{"compound": "Sb3V3N8", "space_group": "R3", "system": "Ge substituting for N (next to 3 V), 1 in 16", "method": "PET-OMat-S (machine-learned potential)", "substitution energy [eV]": 1.54}
{"compound": "Al2GaInO6", "space_group": "Cm", "system": "V_Al^{0} center (6-fold site), 30-atom cell", "method": "PBE", "net spin moment of the cell [μB]": 3, "largest spin moment on one atom [μB]": 0.534}
{"compound": "NbSiC2", "space_group": "R3m", "system": "(11-20) surface, 6.4 Å film", "method": "r²SCAN+rVV10", "electron affinity [eV]": 4.09}
{"compound": "Sb4Se3Te3", "space_group": "C2/m", "method": "rev-vdW-DF2", "lattice constant a [Å]": 19.78, "lattice constant b [Å]": 4.191, "lattice constant c [Å]": 7.260, "density [g/cm³]": 6.149, "mean distance to the nearest neighbour [Å]": 2.914, "β of the conventional cell [°]": 96.72}
{"compound": "Al3GaN4", "space_group": "Pmn2_1", "system": "(100)-oriented surface, 4.7 Å film", "method": "PBE0@PBE", "ionization potential [eV]": 6.69}
{"compound": "As2Ba2O8Pb", "space_group": "P1", "method": "PBEsol", "calculated band gap [eV]": 3.46}
{"compound": "Na2TaNbS6", "space_group": "R3", "method": "MACE-MPA-0 (machine-learned potential)", "energy of formation [eV per atom]": -0.89}
{"compound": "cerium monosulfide", "space_group": "Fm-3m", "system": "(110)-oriented surface, 4.0 Å film", "method": "PBE", "work function [eV]": 2.56, "experimental value": "CeS (phase not stated): work function = 3.66 eV (1500 K, thermionic emission)"}
{"compound": "C3NbTa2", "space_group": "P-3m1", "method": "PBEsol", "density of states within about 0.4 eV of the Fermi level [states/eV per atom]": 0.339}
{"compound": "As4HfMo", "space_group": "Cm", "system": "(010)-oriented surface, 8.4 Å film", "method": "PBEsol", "surface energy [J/m²]": 1.66}
{"compound": "AsGa10P8Sb", "space_group": "Pm", "method": "PBE", "density [g/cm³]": 4.312, "mean distance to the nearest neighbour [Å]": 2.398, "lattice constant a [Å]": 6.856, "lattice constant b [Å]": 3.963, "lattice constant c [Å]": 16.34, "β of the conventional cell [°]": 98.00}
{"compound": "hexagonal La2O3", "space_group": "P-3m1", "system": "neutral O vacancy (6-fold site), 30-atom cell", "method": "PBE+D3", "calculated widest gap near the Fermi level [eV]": 3.075, "calculated gap between filled and empty levels [eV]": 0.484, "experimental value": "undoped La2O3 (P-3m1): band gap = 6.0 eV (approximate)"}
{"compound": "titanium dioxide", "space_group": "Pnma", "system": "Li_i^{0} center, 24-atom cell", "method": "PBE", "largest shift of a host atom [Å]": 0.342}
{"compound": "RuNbO4", "space_group": "Cmmm", "system": "(100) surface, 9.7 Å film", "method": "PBE", "density of states within about 0.2 eV of the Fermi level [states/eV per atom]": 0.788}
{"compound": "RbLaO2", "space_group": "R-3m", "system": "(11-20) surface, 5.6 Å film", "method": "AM05", "electron affinity [eV]": 0.36}
{"compound": "zinc-blende GeSi", "system": "(110)-oriented surface, 9.9 Å film, hydrogen-capped", "method": "PBE", "electron affinity [eV]": 3.44}